Cl diffusion along the Σ3 (111)[1-10] symmetric tilt grain boundary in fcc Rh / RPBE (remark: the same calculation in r2SCAN missed its lab check) / segregation energy relative to the most stable site in bulk Rh (negative = favourable) -0.09 eV